Simulation summary

| compound | space group | theory | result |
|---|---|---|---|
| O₉Sc₄Sr₃ | No. 146 | HSE06 | calculated energy gap 5.46 eV |
| B₃Ba₃InO₉ | No. 148 | HSE06 | formation energy per atom -2.69 eV per atom |